- Hg₂IBr₃ [R3̄, rhombohedral]: HSE computed smallest direct band-gap energy Eg,dir 3.00 eV
- Sc₂CI₂ [R3̄m, rhombohedral]: HSE computed smallest direct band-gap energy Eg,dir 1.93 eV
- CaPtO₃ [R3̄, rhombohedral]: HSE computed smallest direct band-gap energy Eg,dir 3.48 eV
- In₂Te₃ [Imm2, orthorhombic]: HSE computed smallest direct band-gap energy Eg,dir 0.97 eV [experiment: In2Te3 (F-43m): smallest direct gap = 1.14 eV (298 K)]
- Mg₃Hf₂Nb₂S₈ [Cm, monoclinic]: HSE computed smallest direct band-gap energy Eg,dir 1.06 eV
- TlRaCl3 [Pnma]: r²SCAN computed smallest direct band-gap energy Eg,dir 4.61 eV
- Tl₂BeF₄ [P3̄m1, trigonal]: HSE computed smallest direct band-gap energy Eg,dir 5.20 eV
- Rb2NaAu3Bi2 [R3m]: HSE computed smallest direct band-gap energy Eg,dir 1.09 eV
- Rb3YF6 [P21/c]: GGA-PBEsol computed smallest direct band-gap energy Eg,dir 6.45 eV
- Cs2Os2O9 [P1], no spin: r²SCAN computed smallest direct band-gap energy Eg,dir 1.92 eV
- GdGaUO₆ [P2₁, monoclinic]: r²SCAN computed smallest direct band-gap energy Eg,dir 2.09 eV
- TbLuCl6 [P-6]: HSE (remark: 4f levels left out) computed smallest direct band-gap energy Eg,dir 5.26 eV
- Ba₂InPaO₆ [Fm3̄m, cubic]: HSE computed smallest direct band-gap energy Eg,dir 5.23 eV
- CrB₂O₄F₂ [Cm, monoclinic]: HSE computed smallest direct band-gap energy Eg,dir 3.14 eV
- Zr₂OSe₃ [P3̄m1, trigonal]: HSE computed smallest direct band-gap energy Eg,dir 1.68 eV
- Be₃SeBr₄ [I2₁2₁2₁, orthorhombic]: GGA-PBE computed smallest direct band-gap energy Eg,dir 4.65 eV